| compound | space group | method | DFT+U band gap with Hubbard U values from ACBN0 [eV] |
|---|---|---|---|
| Na2Cu2HfS4 | C2/m | PBEsol with ACBN0's U's | 0.39 |